Task: estimate the rev-vdW-DF2//r2SCAN+rVV10 result for the reaction Al(N2H4)2* + 3 F* → Al vacancy + AlF3(N2H4)2(g) at a top Al atom (originally bonded to 6 F) on α-AlF3(01-12) at its sixfold site (1.92 nm² cell) (remark: not checked against measurements; a state may be metastable).
Answer: desorption energy (E_des) of the etch product 4.59 eV